Calculated properties

Crystal; System; Functional; Remark; Result
unpassivated (110) face of rutile-structured SnO2; ordered monolayer of the thiol C6H5F9S (R-SH → RS* + H*, R = 1H,1H,2H,2H-perfluorohexyl, H* on a surface anion), 2.33 molecules per nm², 1 per cell; BEEF-vdW on rev-vdW-DF2 geometries; "not checked against measurements; sensitive to the slab's thickness"; monolayer formation energy per molecule from the uncoated substrate and the vapor (negative values favorable) -2.04 eV
alpha-phase Al2O3 with a clean exposed (1-102) plane; ordered monolayer of the alcohol C8H18O (R-OH → RO* + H*, R = octyl, H* on a surface anion), 4.11 molecules per nm², 1 per cell; rev-vdW-DF2; not checked against measurements; "monolayer formation energy per molecule from the uncoated substrate and the vapor (negative values favorable) -2.42 eV; grafting energy per unit area from the vapour onto the ungrafted surface (negative = favourable) -10.0 eV/nm²"
α-quartz SiO2(0001) with 9.7 geminal silanols per nm²; ordered monolayer of the silanetriol C6H3F5O3Si (O-H* + R-Si(OH)3 → O-Si(OH)2R* + H2O, R = pentafluorophenyl), 2.44 molecules per nm², 1 per cell; r2SCAN+rVV10 on rev-vdW-DF2 geometries; "not checked against measurements; the silanes aren't cross-linked"; monolayer formation energy per molecule from the uncoated substrate and the vapor (negative values favorable) -0.84 eV
(111) face of bare rhodium; ordered monolayer of the phosphonic acid C12H11O3P (R-PO(OH)2 → RPO3H* + ½ H2, R = biphenyl-4-yl), 4.6 molecules per nm², 2 per cell; BEEF-vdW on rev-vdW-DF2 geometries; not checked against measurements; "monolayer formation energy per molecule from the uncoated substrate and the vapor (negative values favorable) -1.17 eV; substrate workfunction (WF) before SAM deposition 5.36 eV"